First-principles data

HSE06 on r²SCAN geometries gives an O atom (bonded to 2 In and 2 Zn at 1.94 to 2.27 Å) in amorphous In-Zn-O with In:Zn = 2:1 (quenched structure 1, no defects) (remark: such values missed their lab check; a learned potential made the glass) a C_Q (e²qQ/h) of ¹⁷O of -0.90 MHz.

LAK on r²SCAN geometries predicts that an O atom (bonded to 2 Ga and 1 Zn; 2.83 Å from the defect) at interstitial H (charge -1; as a hydroxyl; nearest metals Ga at 2.4 Å, Zn at 2.5 Å, In at 3.1 Å, Ga at 3.4 Å and Zn at 3.7 Å) in amorphous In-Ga-Zn-O (In:Ga:Zn = 1:3:2) (remark: such values missed their lab check; a learned potential made the glass; it may ionize in a larger cell; metals trap two of the electrons, and in HSE06 such forms are almost never as stable as charge +1) has a C_Q (e²qQ/h) of ¹⁷O of 4.61 MHz.

LAK on r²SCAN geometries gives an O atom (of a hydroxyl; neighbours Ga at 1.92 Å (which has 5 O), Zn at 2.01 Å (4 O), In at 2.50 Å (5 O); H at 0.971 Å; 0.97 Å from the defect) at interstitial H (charge -1; as a hydroxyl; nearest metals Zn at 2.4 Å, Ga at 2.4 Å, Ga at 2.5 Å, In at 2.7 Å and Zn at 2.7 Å) in amorphous InGaZnO4 (cooled at 270 K/ps) (remark: such values missed their lab check; a learned potential made the glass; the structure isn't a minimum in HSE06; it may ionize in a larger cell; metals trap two of the electrons, and in HSE06 such forms are almost never as stable as charge +1) a C_Q (e²qQ/h) of ¹⁷O of 6.70 MHz and an electric field gradient asymmetry parameter of 0.85.

HSE06 on r²SCAN geometries predicts that an O atom (bonded to 4 In; 3.14 Å from the defect) at interstitial H (charge -1; as a hydroxyl; nearest metals Zn at 2.4 Å, In at 2.6 Å, In at 2.7 Å, In at 2.7 Å and In at 2.8 Å) in amorphous In-Ga-Zn-O (In:Ga:Zn = 5:1:3) (remark: such values missed their lab check; a learned potential made the glass; it may ionize in a larger cell; metals trap two of the electrons, and in HSE06 such forms are almost never as stable as charge +1; the sign means little, as η is near 1) has a C_Q (e²qQ/h) of ¹⁷O of 2.94 MHz.

LAK on r²SCAN geometries predicts that an O atom (bonded to 4 In; 2.94 Å from the defect) at interstitial H (charge -1; as a hydroxyl; nearest metals In at 2.6 Å, In at 2.7 Å, In at 2.8 Å, In at 2.9 Å and In at 2.9 Å) in amorphous In-Zn-O with In:Zn = 5:1 (remark: such values missed their lab check; a learned potential made the glass; it may ionize in a larger cell; metals trap two of the electrons, and in HSE06 such forms are almost never as stable as charge +1; includes a lasting rearrangement of the glass) has a C_Q (e²qQ/h) of ¹⁷O of 2.01 MHz.

HSE06 on r²SCAN geometries predicts that an O atom (bonded to 1 In and 2 Ga at 1.81 to 2.09 Å) in amorphous In-Ga-Zn-O (In:Ga:Zn = 2:2:1) (quenched structure 2, no defects) (remark: such values missed their lab check; a learned potential made the glass) has a C_Q (e²qQ/h) of ¹⁷O of 5.34 MHz.

LAK on r²SCAN geometries gives an O atom (bonded to 2 Ga and 1 Zn; 3.52 Å from the defect) at interstitial H (charge +1; as a hydroxyl; nearest metals In at 2.7 Å, In at 2.8 Å, In at 2.9 Å, In at 3.0 Å and In at 3.1 Å) in amorphous In-Ga-Zn-O (In:Ga:Zn = 4:1:1) (remark: such values missed their lab check; a learned potential made the glass; includes a lasting rearrangement of the glass) a C_Q (e²qQ/h) of ¹⁷O of 4.91 MHz.

LAK on r²SCAN geometries gives an O atom (bonded to 1 Ga and 3 Zn; 2.96 Å from the defect) at interstitial H (charge -1; as H on metal; nearest metals Zn at 1.7 Å, Zn at 1.7 Å, Zn at 2.8 Å, Ga at 2.8 Å and Zn at 3.1 Å) in amorphous Ga-Zn-O with Ga:Zn = 1:2 (remark: such values missed their lab check; a learned potential made the glass; usually not the lowest form at this charge) a C_Q (e²qQ/h) of ¹⁷O of -2.01 MHz.

DFT-r2SCAN predicts that an O atom (bonded to 2 In and 1 Ga; 3.17 Å from the defect) at an O vacancy (charge 0; the missing O was bonded to 1 In, 1 Ga and 2 Zn; nearest metals Zn at 1.8 Å, Ga at 2.1 Å, In at 2.5 Å, Zn at 2.6 Å and Zn at 2.9 Å) in amorphous In-Ga-Zn-O (In:Ga:Zn = 1:1:2) (remark: such values missed their lab check; a learned potential made the glass) has a C_Q (e²qQ/h) of ¹⁷O of 3.64 MHz and an electric field gradient asymmetry parameter of 0.62.

LAK on r²SCAN geometries gives an O atom (bonded to 2 In and 2 Zn at 1.95 to 2.28 Å) in amorphous In-Zn oxide (In:Zn = 1:1) (defect-free, quenched sample 4) (remark: such values missed their lab check; a learned potential made the glass; the sign means little, as η is near 1) a C_Q (e²qQ/h) of ¹⁷O of -1.78 MHz.

LAK on r²SCAN geometries gives an O atom (of a hydroxyl; neighbours Ga at 1.94 Å (which has 5 O), Ga at 1.97 Å (5 O); H at 0.968 Å; 0.97 Å from the defect) at interstitial H (charge +1; as a hydroxyl; nearest metals Ga at 2.4 Å, Ga at 2.5 Å, Ga at 3.0 Å, Ga at 3.3 Å and Ga at 3.4 Å) in amorphous Ga2O3 (a-Ga2O3) (remark: such values missed their lab check; a learned potential made the glass; the sign means little, as η is near 1) a C_Q (e²qQ/h) of ¹⁷O of 7.58 MHz and an electric field gradient asymmetry parameter of 0.99.

DFT-r2SCAN predicts that an O atom (bonded to 1 In and 3 Zn; 2.84 Å from the defect) at an O vacancy (charge 0; the missing O was bonded to 1 In and 3 Zn; nearest metals In at 1.5 Å, Zn at 1.8 Å, Zn at 1.9 Å, Zn at 2.6 Å and Zn at 3.0 Å) in amorphous In-Ga-Zn oxide (In:Ga:Zn = 5:1:6) (remark: such values missed their lab check; a learned potential made the glass) has a C_Q (e²qQ/h) of ¹⁷O of 1.15 MHz and an electric field gradient asymmetry parameter of 0.43.

HSE06 on r²SCAN geometries predicts that an O atom (bonded to 2 In and 2 Zn; 3.52 Å from the defect) at an O vacancy (charge +2; the missing O was bonded to 2 In and 1 Zn; nearest metals In at 2.6 Å, In at 2.6 Å, Zn at 2.9 Å, Ga at 3.1 Å and In at 3.5 Å) in amorphous In-Ga-Zn-O (In:Ga:Zn = 3:1:1) (remark: such values missed their lab check; a learned potential made the glass; includes a lasting rearrangement of the glass) has a C_Q (e²qQ/h) of ¹⁷O of 3.28 MHz.

LAK on r²SCAN geometries gives an O atom (bonded to 2 Ga and 1 Zn; 2.88 Å from the defect) at an O vacancy (charge +2; the missing O was bonded to 1 Ga and 3 Zn; nearest metals Zn at 2.2 Å, Ga at 2.5 Å, Zn at 2.6 Å, Zn at 2.7 Å and Zn at 3.4 Å) in amorphous In-Ga-Zn oxide (In:Ga:Zn = 1:3:6) (remark: such values missed their lab check; a learned potential made the glass) a C_Q (e²qQ/h) of ¹⁷O of 5.19 MHz.

HSE06 on r²SCAN geometries gives an O atom (bonded to 1 In and 2 Ga; 3.93 Å from the defect) at an O vacancy holding one H (charge +1; as H on metal; the missing O was bonded to 1 In and 2 Ga; nearest metals Ga at 1.8 Å, Ga at 2.2 Å, In at 2.5 Å, Ga at 2.8 Å and In at 3.6 Å) in amorphous In-Ga-O with In:Ga = 1:1 (remark: such values missed their lab check; a learned potential made the glass) a C_Q (e²qQ/h) of ¹⁷O of 6.37 MHz.

HSE06 on r²SCAN geometries predicts that an O atom (bonded to 1 In, 1 Ga and 1 Zn at 1.80 to 2.14 Å) in amorphous In-Ga-Zn-O (In:Ga:Zn = 2:3:1) (quenched structure 2, no defects) (remark: such values missed their lab check; a learned potential made the glass) has a C_Q (e²qQ/h) of ¹⁷O of 4.99 MHz.